- rock-salt UN: PBE0 spin magnetic moment of U 1.78 μB [experiment: ordered moment 0.75 μB (NaCl type, for U, extrapolated to 0 K, neutron diffraction)]
- rock-salt UO: rev-vdW-DF2 spin magnetic moment of U 1.52 μB
- tetragonal USi2: HSE06 spin magnetic moment of U 2.33 μB